Q: What does rev-vdW-DF2 give for a sheet of tantalum disulfide?
A: The DOS within ~0.2 eV of EF is 0.532 states/eV per atom.

Task: estimate the SevenNet-l3i5 (machine-learned potential) result for gallium tantalate in Pnc2.
Answer: cell volume per atom 11.0 Å³ per atom